PBEsol run on ordered Mg0.25Zn0.75O (Amm2, No. 38), -3.6% [010] uniaxial strain, lateral dimensions fixed (remark: doubtful) finished: low-frequency dielectric constant = 8
PBEsol run on Co5Ge2Si3 (C2/m), -0.75% biaxial strain in the (001) plane finished: lattice constant a = 12.64 Å, b-axis length = 3.829 Å, length of lattice vector c = 4.839 Å, ρ = 7.893 g/cm^3, mean nearest-neighbour (NN) spacing = 2.348 Å, shortest Ge–neighbor distance in the first coordination shell = 2.351 Å
PBEsol run on NdPd2Si2 (I4/mmm, No. 139), +2.4% biaxial (001) strain at constant perpendicular cell length finished: mean in-plane stress σ∥ (positive = tensile) = 5.871 GPa
MS2 run on LaH2F (P6/mmm, No. 191), +2% [11-20] uniaxial strain finished: theoretical minimum direct band gap = 2.843 eV
vdW-DF-cx run on KNaAl2Te4 (I422, No. 97), -1.5% [001] uniaxial strain finished: E_strained − E_unstrained = 1.298 meV per atom, σ (uniaxial, tension positive) = -0.954 GPa
PET-MAD-S 1.6+D3(BJ) (machine-learned potential) run on CsCl-type RbI (Pm-3m), +2% biaxial strain in the (001) plane finished: E_strained − E_unstrained = 3.579 meV per atom, mean in-plane stress σ∥ (positive = tensile) = 0.676 GPa
PET-OMat-S (machine-learned potential) run on MoMnAl (I4mm, No. 107) finished: elastic constant C44 = 115.1 GPa, Poisson's ratio (Hill) = 0.273, polycrystalline longitudinal sound velocity = 6.741 km/s, vt (polycrystal) = 3.765 km/s, elastic-constant Debye temperature TD = 523.2 K
LDA run on HfNb2C3 (C2/m, No. 12) (remark: doubtful: it includes the strain energy of another functional's geometry) finished: E − E(C2/m order, 44% unlike pairs) = 1.694 meV per atom